The Si primary knock-on atom (PKA) in Si₃N₄ (β-Si₃N₄ form, 0 K, 182-atom system, one knock-on event transferring 39.1 eV to an atom with 4 bonded N neighbours, aimed 25° away from one and about 3° away from [112̄0], initial line of flight missing the N site 1.6 Å ahead by 0.7 Å) was studied in PBEsol on r²SCAN geometries (remark: not checked against measurements), where its E_stored (relaxed defect configuration) equals 9.26 eV.

Within RPBE on r²SCAN geometries, a recoiling C atom in SiC (F-43m) (bonded to 4 Si, 184-atom cell at 0 K, kicked about 3° off [-1-1-1], 3° from pointing at a bonded neighbour, on a line that passes 0.1 Å from the Si atom 1.9 Å ahead, one trajectory after a recoil of 46.9 eV) (remark: not checked against measurements) is found to have an E_stored (relaxed defect configuration) of 14.06 eV.

The Ge primary knock-on atom (PKA) in SiGe (F4̄3m, cubic) (struck atom coordinated to 4 Si, 144 atoms per cell, 0 K, momentum transfer along [-0.08 -1 -0.75], 33° off the direction to a bonded atom, Ge lying 3.9 Å downrange at a lateral offset of 0.6 Å) was studied in r²SCAN molecular dynamics (remark: not checked against measurements; the atoms were still rearranging at a trajectory's end), where its total formation energy of the relaxed defects left by a recoil of 51.4 eV equals 8.63 eV.

Within PBEsol on r²SCAN geometries, the Al primary knock-on atom (PKA) in Al₂O₃ (corundum phase, 190 atoms, 0 K, one run, recoil atom 6-fold coordinated by O, initial kinetic energy 29.7 eV, directed ≈3° from antiparallel to the vector to one coordinating atom, 14° from the vector to another and 61° from the c direction, along a line passing 0.5 Å from the O atom 1.9 Å in front) (remark: not checked against measurements) is found to have an E_stored (relaxed defect configuration) of 10.60 eV.

The N primary knock-on atom (PKA) in AlN (P6₃mc, hexagonal) (WZ, PKA coordinated by 4 Al, 192 atoms, 0 K, [0.45 -1 0.55 0.56] recoil, 32° to a PKA→bonded neighbor vector, impact parameter b = 1.0 Å for Al 1.6 Å downrange, single run, E_PKA = 22.6 eV) was studied in HSE06 on r²SCAN geometries (remark: not checked against measurements), where its E_stored (relaxed defect configuration) equals 9.24 eV.

Within HSE06 on r²SCAN geometries, the Mg primary knock-on atom (PKA) in MgO (Fm3̄m, cubic) (individual trajectory, 184-atom cell, T = 0 K, struck atom bound to 6 O atoms and given 67.5 eV of kinetic energy, directed about 3° from [111] and 52° from the direction of a bonding partner, O atom 3.6 Å forward along the recoil axis at a lateral offset of 0.2 Å) (remark: not checked against measurements) is found to have an E_stored (relaxed defect configuration) of 9.68 eV.

A recoiling Ge atom in Ge (Fd-3m) (bonded to 4 Ge, 144-atom cell at 0 K, kicked along [0.69 1 -0.38], 54° from pointing at a bonded neighbour, on a line that passes 1.3 Å from the Ge atom 4.5 Å ahead, one trajectory after a recoil of 27.1 eV) was studied in RPBE on r²SCAN geometries (remark: not checked against measurements; may depend on the cell's size, as an interstitial ended nearer an image of its vacancy), where its E_stored (relaxed defect configuration) equals 4.68 eV.

The As primary knock-on atom (PKA) in GaAs (F4̄3m, cubic) (24.8 eV transferred to an atom coordinated to 4 Ga, single event, 144 atoms per cell, 0 K, initial momentum along [-0.08 -1 -0.75], 33° off the direction to a bonded atom, As lying 4.0 Å downrange at a lateral offset of 0.6 Å) was studied in DFT-r2SCAN (remark: not checked against measurements), where its E_stored (relaxed defect configuration) equals 8.22 eV.